Ru2TaTi3 (P4/mmm, no. 123) by r²SCAN => ε1 at 633 nm 11, absorptive part ε2 of the complex permittivity for 633 nm light 34
Mg3Rh2RuSn3 (P-62m, no. 189) by r²SCAN => ε1 at 633 nm -0.86, absorptive part ε2 of the complex permittivity for 633 nm light 15
AlIn4Mg15 (P4/mmm, no. 123) by r²SCAN => ε1 at 633 nm -28, absorptive part ε2 of the complex permittivity for 633 nm light 16
Pt7Sr2 (R-3m, no. 166) by r²SCAN => ε1 at 633 nm -10, absorptive part ε2 of the complex permittivity for 633 nm light 23
Ba2Cu3MgSn4 (P-4m2, no. 115) by r²SCAN => ε1 at 633 nm -0.37, absorptive part ε2 of the complex permittivity for 633 nm light 9.2
BiMg2Rh (P4/mmm, no. 123) by r²SCAN => ε1 at 633 nm -12, absorptive part ε2 of the complex permittivity for 633 nm light 11
In5Sb (P-62m, no. 189) by r²SCAN => ε1 at 633 nm -42, absorptive part ε2 of the complex permittivity for 633 nm light 21
AlGa9Y2 (P4/mmm, no. 123) by r²SCAN => ε1 at 633 nm -31, absorptive part ε2 of the complex permittivity for 633 nm light 35
InSe2Ta (P-6m2, no. 187) by r²SCAN => ε1 at 633 nm 0.97, absorptive part ε2 of the complex permittivity for 633 nm light 9.7
Ba2Ge3MgPd4 (P-4m2, no. 115) by r²SCAN => ε1 at 633 nm -5.7, absorptive part ε2 of the complex permittivity for 633 nm light 10
La4Se5Sr (I4/mmm, no. 139) by r²SCAN+rVV10 => ε1 at 633 nm 0.07, absorptive part ε2 of the complex permittivity for 633 nm light 2.4
Tm (R-3m) by r²SCAN => ε1 at 633 nm -1.5, absorptive part ε2 of the complex permittivity for 633 nm light 20
AlIrNiTa (F-43m, no. 216) by r²SCAN => ε1 at 633 nm 14, absorptive part ε2 of the complex permittivity for 633 nm light 26
Cu4Ga3PdY2 (P-4m2, no. 115) by r²SCAN => ε1 at 633 nm -11, absorptive part ε2 of the complex permittivity for 633 nm light 8.3
AlCa2GaPd2 (Ibam, no. 72) by r²SCAN => ε1 at 633 nm -7.0, absorptive part ε2 of the complex permittivity for 633 nm light 16
Sr3Pd2Sn4 (C2/m) by r²SCAN => ε1 at 633 nm 1.5, absorptive part ε2 of the complex permittivity for 633 nm light 29
CoFe2 (P4/mmm, no. 123) by r²SCAN => ε1 at 633 nm 0.27, absorptive part ε2 of the complex permittivity for 633 nm light 20
Ta2Nb3B6 (Cmmm) by r²SCAN => ε1 at 633 nm -0.34, absorptive part ε2 of the complex permittivity for 633 nm light 20
AsC2SnV4 (P-6m2, no. 187) by r²SCAN => ε1 at 633 nm -0.02, absorptive part ε2 of the complex permittivity for 633 nm light 17
SrSeF (Immm) by r²SCAN => ε1 at 633 nm 14, absorptive part ε2 of the complex permittivity for 633 nm light 0.47
Mg8Pd2Ru (Immm, no. 71) by r²SCAN => ε1 at 633 nm -5.3, absorptive part ε2 of the complex permittivity for 633 nm light 19
FeNi9Ta2 (P4/mmm, no. 123) by r²SCAN => ε1 at 633 nm 3.0, absorptive part ε2 of the complex permittivity for 633 nm light 36
Mg6Ga5N (R-3c) by r²SCAN => ε1 at 633 nm 6.9, absorptive part ε2 of the complex permittivity for 633 nm light 29
C2PTa3 (P63/mmc, no. 194) by r²SCAN => ε1 at 633 nm -9.1, absorptive part ε2 of the complex permittivity for 633 nm light 32